DFT results

ordered Cd$_{0.2}$Zn$_{0.8}$Se$_{0.8}$Te$_{0.2}$ [#119], (100) surface plane, 6.2 Å thick
functional: mBEEF
E$_{vac}$ − E$_{VBM}$: 5.67 eV

MgHg2S3 [Imm2], (010) surface, 6.1 Å film
functional: LDA
E$_{vac}$ − E$_{VBM}$: 6.18 eV

ordered Sn$_{0.2}$Ge$_{0.8}$S$_{0.6}$Te$_{0.4}$ [#160], (11$\bar{2}$0) surface plane, 4.0 Å thick
functional: r2SCAN
E$_{vac}$ − E$_{VBM}$: 5.11 eV

La$_{2}$PdNiSb$_{2}$ [#187], (11$\bar{2}$0) surface plane, 6.7 Å thick
functional: vdW-DF2
E$_{vac}$ − E$_{VBM}$: 4.12 eV

CaFAt [#129], nanosheet, 3-layer
functional: r2SCAN+D4
E$_{vac}$ − E$_{VBM}$: 6.02 eV

ordered MoSSe$_{0.5}$Te$_{0.5}$ [#8], nanosheet, 2-layer
functional: r2SCAN+D3(BJ)
remark: doubtful
E$_{vac}$ − E$_{VBM}$: 5.75 eV

CrGaSe$_{3}$ [#36], nanosheet, thickness 1 layer
functional: HSE06
remark: doubtful: the run may have ended in a false, metastable or unconverged electronic or spin state
E$_{vac}$ − E$_{VBM}$: 6.12 eV

HgNO$_{3}$I [#62], nanosheet, thickness 1 layer
functional: HSE06+D3
E$_{vac}$ − E$_{VBM}$: 7.81 eV